Relaxed structures from a DFT study of interstitial O near the interface of amorphous Al2O3 on amorphous InGaZn4O7

They can include metastable forms and reference structures, such as a clean host or a free molecule. Learned potentials proposed many of the starting structures, and made any amorphous part.

A periodic cell (Al104Ga22In22O311Zn88, charge -1, net moment 1 μB), relaxed in HSE06:
547
Lattice="11 11 0 -11 11 0 0 0 25.5228" pbc="T T T"
Zn 3.556 4.382 0.025
Al 3.627 12.347 0.02
Al -7.385 12.353 0.015
Zn 3.574 15.394 0.031
Zn 0.567 1.356 0.192
O -2.44 7.762 0.16
Zn 0.563 12.348 0.18
O -5.495 14.873 0.165
O 5.526 14.895 0.155
O -2.43 18.764 0.17
Al -0.31 4.591 0.31
Al -0.3 15.592 0.315
Zn 2.241 6.972 0.35
Zn -0.485 7.903 0.429
Zn -5.917 8.629 0.369
Zn 5.093 8.632 0.365
Zn 2.244 17.978 0.353
Zn -0.473 18.907 0.419
Ga -4.36 11.498 0.497
Ga 6.652 11.497 0.485
O -3.997 9.73 0.57
O 7.009 9.728 0.563
In -3.429 5.823 0.658
In -3.416 16.829 0.67
O -7.807 8.841 0.758
O 3.2 8.838 0.762
O 3.003 5.613 1.412
O -4.993 7.205 1.407
O 6.013 7.205 1.421
Zn -2.382 13.301 1.407
Zn 8.634 13.281 1.413
O 3 16.615 1.415
O -7.047 12.873 1.672
O 3.97 12.864 1.672
O -0.549 1.557 1.831
O -0.564 12.558 1.818
O -3.212 3.963 2.05
O -0.115 4.479 2.091
O 0.871 7.605 2.1
In -3.251 8.447 2.106
In 7.757 8.459 2.108
O -4.124 12.361 2.099
O 6.882 12.354 2.089
O -3.229 14.986 2.055
O -0.12 15.486 2.09
O 0.868 18.606 2.083
In -5.279 14.194 2.274
In 5.735 14.197 2.254
Zn 4.468 6.513 2.384
Zn 4.464 17.525 2.375
O -2.373 6.569 2.517
O -2.348 17.586 2.546
Zn 1.369 5.705 2.565
Zn -8.637 8.913 2.612
Zn 2.379 8.901 2.609
Zn 1.365 16.706 2.563
Zn -0.289 10.905 2.796
Zn 10.751 10.901 2.827
O -1.455 9.352 2.952
O -9.299 10.703 2.992
O 1.681 10.69 3.027
Ga -7.934 11.969 3.038
Ga 3.065 11.966 3.027
O -1.459 20.371 2.957
Zn 0.342 13.811 3.143
Zn 0.353 2.809 3.154
O 4.869 4.869 3.325
O 4.889 15.881 3.296
Zn -0.496 18.71 3.538
In -2.052 4.83 3.623
Zn -0.47 7.719 3.574
O -7.2 7.923 3.608
O 3.796 7.907 3.624
O -4.034 9.577 3.638
O 6.962 9.574 3.638
In -2.055 15.829 3.64
O 2.201 2.465 3.79
O -6.573 11.031 3.821
O 4.413 11.007 3.802
Zn 6.324 11.635 3.839
O 2.193 13.461 3.759
Zn -4.656 11.647 3.862
O 5.561 13.538 4.333
O 1.957 5.485 4.445
Zn 5.296 8.925 4.444
Zn -5.718 8.953 4.446
O -5.389 13.533 4.37
O 1.964 16.473 4.434
Ga -2.355 9.988 4.601
Ga 8.643 10.007 4.605
In 3.442 14.868 4.616
O -0.762 3.424 4.677
In 3.42 3.884 4.662
O -0.759 14.444 4.656
Zn -5.232 5.735 4.833
O -0.726 11.149 4.797
O 10.281 11.164 4.798
O 0.934 19.393 4.846
O 0.95 8.401 4.892
Zn -5.23 16.698 4.86
O -1.034 6.317 4.992
O -1.035 17.325 5.019
Zn 2.63 7.315 5.109
Zn 2.617 18.321 5.073
Zn 1.047 10.358 5.164
O -3.411 5.025 5.258
Zn -10.02 10.32 5.331
O -3.405 16.007 5.295
O -3.325 11.379 5.399
O 7.67 11.42 5.36
O -4.627 7.384 5.564
O 6.362 7.363 5.564
In 0.381 4.878 5.749
Zn -6.715 11.52 5.695
Zn 4.283 11.509 5.677
In 0.403 15.832 5.74
O -2.04 8.618 5.788
O -2.069 19.635 5.798
Zn -1.554 1.554 5.937
Ga -2.852 6.854 5.914
Ga -2.861 17.857 5.909
Zn -1.564 12.414 6.074
O -6.347 15.618 6.101
O 4.64 15.649 6.055
O -5.976 9.744 6.202
O 5.05 9.736 6.187
O -8.562 11.277 6.198
O 2.433 11.262 6.151
In -4.518 14.197 6.211
In 6.463 14.22 6.156
In -0.224 8.015 6.641
In -0.244 18.931 6.583
O 1.811 3.632 6.678
O 1.815 14.577 6.68
O 3.253 18.729 6.838
O 3.271 7.694 6.885
Zn -4.392 10.771 6.936
Zn 6.607 10.813 6.914
O -5.61 12.446 7.024
O 5.379 12.469 6.963
Zn 1.555 1.7 7.056
Zn 1.561 12.643 7.09
O 8.253 13.521 7.104
O -2.777 13.431 7.191
Zn -5.599 8.145 7.257
Zn 5.378 8.151 7.265
O 0.546 6.214 7.44
Zn -8.116 9.613 7.39
Zn 2.868 9.611 7.351
O 0.57 17.172 7.411
O 0.77 20.508 7.41
O 0.845 9.493 7.535
O -0.263 1.467 7.597
O -2.291 6.891 7.737
O -0.24 12.425 7.672
O -2.247 17.886 7.727
Zn 4.678 16.119 7.942
Zn 4.689 5.122 7.985
O 6.273 15.081 8.126
O -4.749 15.01 8.209
Zn 2.335 17.811 8.232
Zn 2.301 6.897 8.331
O -4.271 9.529 8.41
O 6.771 9.605 8.417
Ga 1.983 3.901 8.532
O 5.637 6.736 8.54
Ga 1.991 14.817 8.538
Zn -1.203 2.874 8.575
O -5.44 6.747 8.555
Zn -6.747 12.227 8.586
Zn 4.306 12.217 8.583
Zn -1.223 13.821 8.624
Zn 0.061 21.817 8.638
Zn -3.708 5.653 8.839
O 3.904 10.305 8.837
Zn 0.194 10.79 8.81
Zn 7.152 13.493 8.783
Zn -3.676 16.594 8.841
Zn -0.818 5.743 8.94
O -7.149 10.34 8.929
O 2.619 13.134 8.938
O -8.424 13.181 8.904
Zn -3.931 13.363 8.857
Zn -0.757 16.714 8.946
O 3.106 5.204 9.127
In 8.345 8.498 9.13
O 3.109 16.145 9.089
In -2.626 8.513 9.202
O 0.389 4.046 9.399
O -2.243 4.449 9.355
O 0.405 15.033 9.405
O -2.205 15.438 9.368
O -1.502 10.19 9.49
O 9.526 10.108 9.691
O 5.883 12.446 9.786
O -5.297 12.41 9.942
O 2.375 18.751 9.868
O 2.18 7.877 9.954
Zn -5.266 10.251 10.049
Zn 5.746 10.283 10.092
O -2.362 13.008 10.148
O 8.692 13.043 10.102
O -0.728 7.139 10.276
O -9.822 10.969 10.25
O -0.534 18.115 10.265
O -3.506 7.091 10.428
Zn 5.586 7.228 10.417
Zn -5.485 7.313 10.397
O 1.322 11.067 10.422
O -3.424 18.072 10.408
In 2.995 9.675 10.639
In -8.138 9.63 10.685
Ga -2.227 11.273 10.797
Ga 8.596 11.366 10.819
In -8.866 12.709 10.979
Ga -2.553 3.659 11.136
Ga 0.906 7.324 11.111
Ga -2.574 14.657 11.138
Zn 3.48 16.172 11.149
Ga 1.098 18.269 11.066
O 4.832 8.8 11.2
O -3.693 10.299 11.228
In 2.337 12.789 11.167
Zn 3.42 5.149 11.269
O -6.219 8.887 11.257
Ga 5.44 13.357 11.316
O 6.628 14.821 11.343
O -4.394 14.901 11.35
Zn 0.405 4.412 11.379
O 7.203 10.398 11.383
O 4.068 11.488 11.402
Ga -5.607 13.494 11.387
O 3.832 14.29 11.433
Zn 0.39 15.403 11.372
Zn -0.197 20.963 11.415
O -7.309 14.21 11.499
Zn -2.007 17.938 11.737
Zn -2.147 6.895 11.803
O -7.551 11.329 11.827
O -1.396 4.928 11.863
O -6.06 6.157 11.938
O -1.411 15.93 11.879
O 1.649 5.808 12.011
O 4.942 6.124 11.96
O 1.708 16.769 12.039
O 0.703 2.66 12.143
O 0.639 13.654 12.125
O 1.198 19.803 12.066
Zn 0.494 10.545 12.155
O 9.794 11.387 12.194
O 0.488 8.637 12.257
O -1.193 11.368 12.297
O 2.3 9.891 12.733
O -1.602 19.618 12.677
Zn -4.616 5.179 12.752
Zn -4.532 16.288 12.8
O -2.524 2.619 12.924
O -2.603 13.615 12.901
Zn -6.281 7.836 12.982
Zn 4.691 7.848 12.98
Zn -3.531 9.666 12.986
Ga -0.808 1.935 13.136
Zn 7.729 9.567 13.052
O -5.402 12.623 13.105
O 5.663 12.655 13.143
Al 4.212 11.487 13.157
Ga -0.873 13.035 13.172
O -2.238 8.26 13.294
Al -6.92 11.558 13.425
O 2.959 12.633 13.482
O -3.02 17.231 13.643
O -3.107 5.939 13.707
Zn 0.002 19.539 13.724
Zn -1.34 5.189 13.825
O 2.96 7.547 13.837
Zn -1.347 16.303 13.835
Zn 4.233 14.174 13.928
O 3.002 18.519 13.888
Zn -0.451 8.448 13.957
Al 2.025 17.046 14.017
Al 1.983 6.115 14.084
O -4.775 8.343 14.146
O 6.298 8.299 14.11
Ga -3.94 13.372 14.13
Ga 7.111 13.407 14.133
Zn -6.721 14.296 14.056
Zn 1.532 2.711 14.158
O 4.282 10.088 14.211
Zn 1.504 13.688 14.172
O 2.666 15.393 14.212
O 2.693 4.466 14.254
O 0.197 6.548 14.321
O -7.832 12.713 14.271
O 0.26 17.619 14.298
O 0.236 1.193 14.393
O -0.45 3.662 14.446
O -6.838 10.027 14.362
O 0.157 12.23 14.427
O -0.561 14.695 14.418
O -4.844 15.045 14.351
O 6.113 14.994 14.392
Al 2.641 9.145 14.578
O 7.186 10.589 14.649
O -3.935 10.716 14.593
Al -3.258 7.409 14.737
Al -8.167 8.917 14.938
O 0.885 9.56 14.861
O 1.206 20.593 14.877
Al -3.474 18.319 14.994
Al 5.701 9.74 15.262
Al -5.283 9.75 15.285
Al -10.641 10.993 15.581
Al 0.199 10.991 15.593
O -3.26 12.873 15.785
O 7.789 12.862 15.787
Al -4.885 5.006 15.911
O -1.808 7.733 15.877
O 4.133 13.833 15.896
O -2.02 18.846 15.865
O -1.442 10.405 16.013
O 9.709 10.424 15.994
Al -3.029 11.148 16.022
Al 8.095 11.142 16.009
O 4.426 16.481 16.024
O 1.938 16.988 16.039
O 4.354 5.661 16.073
O 1.881 6.052 16.079
O -4.148 6.591 16.116
Al 0.213 6.724 16.138
Al -0.313 14.717 16.132
Al 2.997 15.271 16.114
Al -5.101 15.736 16.08
Al 0.289 17.635 16.121
Al -0.222 3.768 16.156
Al 2.949 4.419 16.154
O -6.442 14.231 16.164
O 1.499 3.251 16.296
O 3.055 8.864 16.292
O 1.413 14.21 16.253
O -4.165 17.324 16.255
O -7.782 8.411 16.567
O 5.294 11.114 16.572
O -5.724 11.165 16.612
O -0.882 16.393 16.603
O -0.801 5.392 16.694
O 6.29 8.843 16.699
O -4.492 9.038 16.725
O -3.532 4.256 16.891
Al -1.256 8.944 17.011
O -3.61 15.117 17.012
Al -1.258 19.939 16.968
O 0.821 11.514 17.07
O -10.1 11.553 17.075
Al 4.734 12.714 17.064
Al -6.199 12.794 17.138
O 0.345 19.145 17.082
O 0.341 8.191 17.177
O -1.168 2.876 17.268
O -1.201 13.817 17.278
Al 3.5 17.372 17.356
Al 3.516 6.33 17.512
Al 1.569 12.958 17.545
Al 7.931 13.592 17.476
Al -2.476 16.361 17.536
Al 1.604 2.003 17.577
Al -2.364 5.395 17.577
Al -3.075 13.47 17.564
Al -4.555 7.507 17.726
Al 2.004 8.769 17.651
O 7.694 10.946 17.742
Al 6.405 7.421 17.797
O -3.309 11.153 17.8
Al 1.965 19.615 17.819
O 3.096 15.619 17.913
O 3.049 4.653 17.985
Al 6.039 10.196 17.966
Al -4.924 10.296 18.027
O -7.734 12.539 17.989
O 3.226 12.494 17.993
O 6.078 13.436 18.072
O -4.879 13.346 18.228
O -5.963 6.565 18.353
O 5.048 6.481 18.466
O -3.223 6.611 18.533
O 2.521 7.329 18.553
O -3.225 17.591 18.583
O 2.44 18.14 18.593
O -1.567 9.453 18.688
O -1.501 20.425 18.666
O -8.77 10.008 18.827
O 2.194 10.03 18.856
O 1.056 13.928 18.924
O 1.061 2.933 18.971
Al -0.851 3.057 19.114
O -1.86 4.575 19.129
O -5.053 8.826 19.052
O 5.949 8.786 19.08
O 8.711 12.897 19.06
Al -0.829 14.078 19.126
O -1.813 15.595 19.096
Al 8.901 11.127 19.208
O -2.246 12.936 19.183
O 5.09 11.129 19.318
Al -2.071 11.169 19.274
Al -7.671 11.317 19.26
Al 3.32 11.307 19.276
O -5.916 11.141 19.383
Al 2.488 15.139 19.469
Al 2.505 4.16 19.567
Al -5.249 14.093 19.75
Al 5.695 14.101 19.652
O -4.575 4.691 20.006
O 1.136 5.344 20.034
Al -5.818 5.948 20.006
Al -2.867 5.644 20.148
Al 5.214 5.911 20.12
Al -1.005 8.514 20.062
O 3.92 14.092 20.108
O -4.527 15.677 20.096
O 1.144 16.277 20.054
O 0.741 19.399 20.136
Al -0.987 19.5 20.059
O 0.715 8.401 20.194
O 10.669 11.268 20.245
O -7.041 14.095 20.154
Al -2.805 16.624 20.153
Al 2.025 7.021 20.277
O -0.333 11.256 20.273
Al 2.05 17.935 20.309
Al -9.83 10.139 20.406
Al 1.174 10.135 20.421
O -1.701 7.012 20.453
O -1.66 17.997 20.47
O 3.575 5.575 20.628
Al -5.955 8.639 20.558
Al 5.041 8.632 20.579
O -3.252 10.794 20.58
O 7.756 10.792 20.553
O 3.579 16.581 20.607
Al 6.109 11.341 20.845
O -8.562 11.4 20.782
O 2.441 11.404 20.806
O -0.513 3.053 20.948
Al -4.891 11.338 20.914
O -7.68 8.323 20.956
O 3.315 8.338 20.973
O -0.469 14.036 20.964
O -5.134 7.145 21.149
O 5.913 13.072 21.084
O 5.858 7.154 21.21
O -5.06 13.07 21.178
Al 0.52 4.417 21.384
Al 0.572 15.371 21.422
Al -0.256 1.443 21.647
O -1.474 20.188 21.639
O -1.479 9.19 21.651
O -5.693 9.955 21.677
O 5.305 9.984 21.653
Al -0.252 12.43 21.677
Al 4.288 13.622 21.828
Al -6.689 13.613 21.87
O 2.133 3.806 21.992
O -2.659 5.565 22.014
O 2.184 14.771 22.035
O -2.624 16.551 22.026
O 1.836 6.652 22.115
O 1.841 17.629 22.117
Al -1.98 7.311 22.179
Al -2.589 10.483 22.237
Al 8.415 10.492 22.215
Al -1.969 18.297 22.189
O -10.056 10.074 22.35
O 0.94 10.084 22.376
Al 3.26 5.344 22.486
O -1.765 12.128 22.532
O 9.243 12.128 22.515
Al 3.292 16.327 22.481
Al -8.656 11.314 22.569
Al 2.35 11.32 22.586
Al -8.019 8.058 22.723
Al 2.972 8.063 22.736
O -7.034 12.13 22.76
O 3.974 12.146 22.758
O -6.297 15.079 22.828
O 4.723 15.071 22.803
O 1.076 1.628 22.894
O -0.242 4.851 22.936
O 1.076 12.623 22.933
O 7.638 7.924 23.016
O -3.376 7.951 22.993
O -4.168 11.321 22.99
O 6.841 11.336 22.974
O -0.212 15.827 22.959
O -6.778 6.821 23.129
Al -5.02 7.21 23.057
Al 5.974 7.216 23.094
O 4.207 6.823 23.158
Al -2.062 4.605 23.328
O -0.573 7.498 23.267
Al -2.041 15.588 23.339
O -0.556 18.494 23.262
Al -0.385 9.308 23.373
Al -5.938 10.539 23.392
Al 5.073 10.567 23.371
O -3.447 14.387 23.404
O 7.557 14.382 23.389
Al -0.383 20.307 23.357
O -7.743 9.836 23.467
O 3.261 9.845 23.476
Al -3.107 12.665 23.541
Al 7.909 12.664 23.536
Al 0.814 6.367 23.632
Al 0.831 17.359 23.638
Al 1.634 3.272 23.727
Al 1.658 14.272 23.757
O -2.038 9.946 23.899
O 8.964 9.947 23.882
Al -4.963 15.221 24.012
Al 6.044 15.219 23.99
O 2.264 5.087 24.062
O -5.248 8.857 24.092
O 5.758 8.868 24.082
O 2.293 16.093 24.073
O -4.457 5.88 24.196
O 1.935 7.87 24.205
O -4.47 16.881 24.227
O 1.948 18.862 24.195
Al 7.707 8.888 24.548
Al -3.307 8.887 24.55
O -7.997 13.735 24.727
O 3.024 13.737 24.749
Al -8.882 9.568 24.981
Al 2.119 9.57 24.991
O 0.381 3.168 25.058
O -1.926 4.755 25.107
O 0.299 9.532 25.085
O -5.957 11.406 25.075
O 5.055 11.41 25.066
O 0.401 14.17 25.079
O -1.918 15.748 25.117
O 0.302 20.528 25.064
O -2.993 12.475 25.263
O 8.025 12.472 25.258
O 0.349 6.16 25.406
O 0.356 17.159 25.404
O -8.828 11.325 25.455
O 2.18 11.322 25.482
